Computed values

| formula | space group | functional | result | expt. |
|---|---|---|---|---|
| CaZn3S4 | Pmn21 | r2SCAN | volume per atom 20.8 Å³ per atom | - |
| ordered ZnTe₀.₇₅Se₀.₂₅ | P4̄3m, No. 215 | r2SCAN | mass density 5.55 g/cm3; ΔE vs. competing phases 18 meV atom⁻¹; cohesive energy 2.52 eV/atom | - |
| Ni2InGaO5 | Pbam | r2SCAN+U | volume per atom 10.1 Å³ per atom | - |
| α-magnesium sesquicarbide | - | r2SCAN | bulk modulus 96 GPa | Mg2C3 (β, monoclinic, C2/m): bulk modulus 103 GPa |
| Al₄SiC₂ | P3, No. 143 | r2SCAN | enthalpy of formation -0.05 eV/atom | - |
| Sr3YFeN4 | P21 | r2SCAN | volume per atom 18.2 Å³ per atom | - |
| CuV₈O₂₀(011) surface | Amm2, No. 38 | r2SCAN | surface energy γ 0.62 J m⁻² | - |
| LiPt₂Ga | Fm3̄m, No. 225 | r2SCAN | enthalpy of formation -0.76 eV/atom | - |